First-principles data

Calculations on tetragonal ordered In0.5Ga0.5Te (I4cm) with PBEsol yield an average volume per atom of 29 Å³ per atom.

Calculations on hexagonal NbZnGa (P6_3/mmc) with PBEsol yield an average volume per atom of 15 Å³ per atom.

With PET-OMat-S+D3(BJ) (machine-learned potential), we obtain for K5AgO2Se (P4/mmm) (-1% uniaxial strain along [001]) an average volume per atom of 28 Å³ per atom.

Calculations on cubic ordered Ta2.75Nb0.25Cr (Pm-3m) (+1% uniaxial strain along [111]) with r2SCAN yield an average volume per atom of 16 Å³ per atom.

Calculations on tetragonal YPd2Ge2 (P4/nmm) with r2SCAN yield an average volume per atom of 18 Å³ per atom.

With BEEF-vdW, we obtain for murdochite-type Mg6MnO8 (+1% uniaxial strain along [001]) an average volume per atom of 10 Å³ per atom.

With BEEF-vdW, we obtain for tetragonal RhTi4Al5 (P4/mmm) an average volume per atom of 16 Å³ per atom.

Calculations on IrPtAg2Al4 (P4mm) with PBEsol yield an average volume per atom of 15 Å³ per atom.

With r2SCAN+SOC, we obtain for trigonal TaTi7N4 (P3m1) an average volume per atom of 12 Å³ per atom.

With MACE-MPA-0 (machine-learned potential), we obtain for In2AlAs2Sb (P-3m1) an average volume per atom of 23 Å³ per atom.

Calculations on orthorhombic Si2CSn (Pmm2) (at 4.5 GPa) with r2SCAN yield an average volume per atom of 16 Å³ per atom.

With r2SCAN, we obtain for trigonal Ti9Zn3CN2 (P-3m1) an average volume per atom of 14 Å³ per atom.